Calculated properties

We ran HSE12s on an As-on-Si substitution (AsSi) in Ti₂WC₂Si [P6₃/mmc] (substitution level 1/8) and found that its mean density of states in a window of roughly ±0.4 eV centred on EF is 0.355 states/eV per atom.
When Bi substituting for Sn (5-fold site) in SrRh2Sn2 [Cmme] (1 in 12) is calculated with DFT-PBEsol, the mean density of states in a window of roughly ±0.4 eV centred on EF is 0.597 states/eV per atom.
When a neutral O vacancy defect (VO) in IrO₃ [R3̄c] (32-site supercell) is calculated with DFT-PBEsol, the mean density of states in a window of roughly ±0.4 eV centred on EF is 0.588 states/eV per atom.
We ran DFT (LDA) on Cr₄TaSc [F4̄3m] and found that its mean density of states in a window of roughly ±0.4 eV centred on EF is 0.669 states/eV per atom.
We ran DFT-PBEsol on a neutral Cu vacancy defect (VCu) in CuY₂Mg₃ [R3̄m] (24-site supercell) and found that its mean density of states in a window of roughly ±0.4 eV centred on EF is 0.969 states/eV per atom.
When a neutral O vacancy defect (VO) (next to 1 Bi and 2 Cu) in Bi₅Cu₂O₁₂ [C2/m] (38-site supercell) is calculated with hybrid DFT (HSE06), the mean density of states in a window of roughly ±0.4 eV centred on EF is 0.018 states/eV per atom, the total magnetic moment per cell is 4 μ_B and the largest on-site spin moment is 1.078 μ_B.
When AuPd₂Pt₉ [P4/mmm] is calculated with DFT (r2SCAN), the mean density of states in a window of roughly ±0.4 eV centred on EF is 1.373 states/eV per atom.
When neutral C in an interstitial position (Cᵢ) in Y₈Si₃Te₄Se [R3̄m] (32-site supercell) is calculated with DFT-PBEsol, the mean density of states in a window of roughly ±0.4 eV centred on EF is 0.304 states/eV per atom.
When Ti₈CN₄ [P4̄m2] is calculated with DFT-PBEsol, the mean density of states in a window of roughly ±0.4 eV centred on EF is 0.524 states/eV per atom.
When a Sc-on-Ca substitution (ScCa) in SnIn₈Ca₂ [Cmmm] (substitution level 1/6) is calculated with DFT (r2SCAN), the mean density of states in a window of roughly ±0.4 eV centred on EF is 0.465 states/eV per atom.
When Au substituting for Ag in Hf2AgS4 [Fd-3m] (25% Au) is calculated with optB88-vdW, the mean density of states in a window of roughly ±0.4 eV centred on EF is 0.375 states/eV per atom.
We ran r2SCAN+D3(BJ) on Sn₂V₂SSe₇ [Cm] and found that its mean density of states in a window of roughly ±0.4 eV centred on EF is 0.465 states/eV per atom, its spin polarization around the Fermi energy is 56.65 % and its largest on-site spin moment is 1.418 μ_B.
When Nb substituting for Zr in Zr2TiIr2In3 [Amm2] (1 in 6) is calculated with hybrid DFT (HSE06), the mean density of states in a window of roughly ±0.4 eV centred on EF is 0.319 states/eV per atom.
We ran DFT-PBEsol on a Li-on-Au substitution (LiAu) in AuPd₂Pt [C2/m] (substitution level 1/9) and found that its mean density of states in a window of roughly ±0.4 eV centred on EF is 1.238 states/eV per atom.
When a neutral Ge-on-Sn antisite (next to 3 Ge and 1 Sn) in SnGe [Cm] (36-atom cell) is calculated with hybrid DFT (HSE06), the mean density of states in a window of roughly ±0.4 eV centred on EF is 0.046 states/eV per atom.
We ran optPBE-vdW on a neutral Sc vacancy in ScHf4N4 [I4/m] (36-atom cell) and found that its mean density of states in a window of roughly ±0.4 eV centred on EF is 0.321 states/eV per atom.